[GGA-PBEsol] α-cristobalite SiO2(101) with 4.9 single silanols per nm², band of the O-H stretch of OH bonded to Hf (the higher in wavenumber of 2 such; one mode per cell) at the reacting site after the step Hf-O-H* + SiH(NMe2)3 → Hf-O-SiH(NMe2)2* + HNMe2 (earlier: HfCl4 binds at O-H and loses Cl as HCl, then H2O replaces the grafted group's Cl with OH, releasing HCl (three times)), 1.6 nm² cell (remark: not checked against measurements; the product may have lower forms): infrared intensity I_⊥ (per cell, field perpendicular to the surface plane) = 6.8 km/mol